According to r2SCAN+rVV10//rev-vdW-DF2, the decomposition of SiH2I2* into SiH2I* and I* over Si-terminated C54 TiSi2(111) with CH3CH(CH3)O preadsorbed at 4.4 × 10¹⁴ cm⁻² (supercell area of 1.36 nm²) (remark: not checked against measurements; the surface itself rearranges; the layer rearranges into a lower form than its reference; an adsorbed state may be short-lived; the layer rearranges into a higher form than its reference, and a lower one may exist; the layer has a lower arrangement that the search missed; the search may have missed a lower arrangement of the layer) has a reaction energy for separately adsorbed reactants and products of 0.08 eV.